Computed values

BEEF-vdW gives a (10-10) slab of NiCoGe (slab thickness of about 11 Å, indexed in the ordered cell, Co atoms nearest the surface replaced with Pt) a density of states within about 0.2 eV of the Fermi level of 0.863 states/eV per atom, a spin polarisation near the Fermi level of -12.59 % and a largest spin moment on one atom of 0.648 μB. HSE06 predicts that the Zn3Au2(1 0 0) surface (Fdd2) (film 6.9 angstroms in thickness) has a density of states within about 0.2 eV of the Fermi level of 0.202 states/eV per atom.